## Pt₅PdLa₄Ca₂ in I4/mmm
DFT (r2SCAN) results
crystal density: 10.14 g/cc
⟨dNN⟩: 3.086 Å
cell parameter a: 5.101 Å
c lattice constant: 21.62 Å
average distance from Pd to its 8 nearest neighbors: 3.183 Å
average distance from Pt to its 8 nearest neighbors: 3.111 Å

## YAgAl in P-62m
DFT (r2SCAN) results
crystal density: 5.827 g/cc
⟨dNN⟩: 2.837 Å
cell parameter a: 7.239 Å
c lattice constant: 4.215 Å
mean distance between the Ag site and its first-shell neighbors: 2.901 Å